r²SCAN+rVV10 predicts that Fm-3m Ar(110) on Pm-3m ScF3(110), fit 2 has a work of separation of 0.0563 J/m², a shortest distance across of 3.29 Å and an interface dipole of 0.0168 eV. r²SCAN+rVV10 predicts that the iridium (111)–zabuyelite-structured lithium carbonate (001) interface (remark: this method failed a lab check: a work of adhesion's change between two substrates) has a work of separation of 0.480 J/m², a work of adhesion (at most twice the metal's surface energy) of 0.476 J/m² and a contact angle of 147 degrees. r²SCAN+rVV10 predicts that Fm-3m HoS(100) on Fm-3m ScSe(100) has a work of separation of 1.44 J/m², a shortest distance across of 2.60 Å and a contact potential of -0.587 eV. r²SCAN+rVV10 gives P-62m SrAs (10-10) with a Fm-3m strontium sulfide (100) overlayer a work of separation of 0.708 J/m², a shortest distance across of 3.06 Å and an interface dipole of -0.239 eV. r²SCAN+rVV10 gives Pnnm bismuth oxysulfide (110) with a F-43m aluminum arsenide (100) overlayer a work of separation of 0.903 J/m², a shortest distance across of 1.76 Å and an interface dipole of 2.36 eV. r²SCAN+rVV10 predicts that I-42d copper gallium sulfide (110) with a Pm-3m lanthanum aluminate (110) overlayer has a work of separation of 1.34 J/m², a shortest distance across of 1.89 Å and an interface dipole of -1.30 eV. r²SCAN+rVV10 predicts that the rhodium (001)–zircon-structured zirconium silicate (101) interface (remark: this method failed a lab check: a work of adhesion's change between two substrates) has a work of separation of 1.83 J/m², a work of adhesion (at most twice the metal's surface energy) of 1.83 J/m² and a contact angle of 114 degrees. r²SCAN+rVV10 gives Pm-3m HfRu (110) with a P21/m molybdenum ditelluride (001) overlayer a work of separation of 1.80 J/m², a shortest distance across of 2.53 Å and a contact potential of 0.199 eV.